- WTiO4 in I-4m2, no. 119, applied [100]–[001] shear of +1.2%: PET-OMAD-S (machine-learned potential) strain energy E_s 0.009 meV per atom, shear component of the stress tensor 0.471 GPa
- TiO2 in P6422, no. 181, -3% biaxial (0001) strain at constant perpendicular cell length: Buckingham (force field) strain energy E_s 18.21 meV per atom, avg. in-plane stress (+ = tension) -4.677 GPa
- TaMo2C3 in P-6m2, no. 187, +0.8% [0001] uniaxial strain: PET-OMat-S (machine-learned potential) strain energy E_s 1.387 meV per atom, uniaxial stress (+ tensile, − compressive) 5.073 GPa
- ZrSiS in P4/nmm, no. 129, +2.4% biaxial (001) strain at constant perpendicular cell length: GGA-PBEsol strain energy E_s 19.21 meV per atom, avg. in-plane stress (+ = tension) 7.639 GPa
- Hf3ZrO8 in Pmm2, no. 25, +0.8% isotropic strain within the (100) plane: PET-MAD-S 1.6 (machine-learned potential) strain energy E_s 1.410 meV per atom, avg. in-plane stress (+ = tension) 2.426 GPa
- Zn2SnGeO6 in R3, +2% biaxial strain in the (0001) plane: GGA-PBE strain energy E_s 9.561 meV per atom, avg. in-plane stress (+ = tension) 6.953 GPa
- Mo2S3Te in P-6m2, no. 187, +2% isotropic strain within the (0001) plane: DFT-LDA strain energy E_s 12.21 meV per atom, avg. in-plane stress (+ = tension) 5.073 GPa
- Mo2SeTe3 in P3m1, no. 156, +1.5% biaxial (0001) strain at constant perpendicular cell length: rev-vdW-DF2 (remark: doubtful) strain energy E_s 5.282 meV per atom
- 2H-GaP, -2.4% uniaxial deformation along [0001], cell otherwise fixed: r²SCAN strain energy E_s 7.797 meV per atom, uniaxial stress (+ tensile, − compressive) -5.046 GPa
- Se in P3121, no. 152, +1% [11-20] uniaxial strain: DFT-LDA strain energy E_s 0.185 meV per atom, uniaxial stress (+ tensile, − compressive) 0.297 GPa
- Mn2PtNi5 in Pmmm, no. 47, +2% uniaxial deformation along [100], cell otherwise fixed: PET-OMat-S (machine-learned potential) strain energy E_s 3.561 meV per atom, uniaxial stress (+ tensile, − compressive) 4.718 GPa
- VSnS4, isolated sheet, uniaxial strain ε_yy = -2%, y in-plane and ⊥ shortest lattice vector: PET-OMat-S (machine-learned potential) strain energy E_s 3.141 meV per atom, in-plane uniaxial stress (+ tensile, − compressive) -1.406 N/m